Formula & Space group & Theory & Site moments (Cu) [μB] & Site moments (V) [μB] \\
\hline
CuVCl$_4$ & P2/m, monoclinic & r²SCAN+U+rVV10 & -0.37 & 2.19 \\